Computed values

| compound | symmetry | case | method | average nearest-neighbour interatomic distance [Å] | geometric slab thickness excluding atomic radii [Å] | minimum distance between any two atoms [Å] |
|---|---|---|---|---|---|---|
| Bi₅Se₈ | F4̄3m | (001) surface plane, 17.9 Å film | DFT-r2SCAN | 2.760 | 15.21 | 2.678 |
| CrAl₈ | I4/mmm | (001) surface plane, 7.8 Å film | DFT-r2SCAN | 2.763 | 6.026 | 2.719 |